Q: What does PET-OMat-S+D3(BJ) (machine-learned potential) give for Al₃As₃In₃PSb₂ in P31m, trigonal?
A: The formation energy from the elements is -0.20 eV/atom.

Q: What does DFT-r2SCAN give for a free-standing 2D crystal of hafnium trisulfide in P2₁/m, monoclinic (1 layer) (remark: doubtful: it includes the strain energy of another functional's geometry)?
A: The formation energy from the elements is -1.39 eV/atom.